DFT results

Task: estimate the HSE result for the (10-11) facet of Al$_{7}$Ta$_{6}$ in R-3m (8.7 Å thick film) (remark: doubtful: it includes the strain energy of another functional's geometry).
Answer: surface energy 2.13 J/m²

Task: estimate the MACE-MPA-0 (machine-learned potential) result for CdLi$_{2}$Se$_{3}$SiTe in Cm.
Answer: volume 26.2 Å³ per atom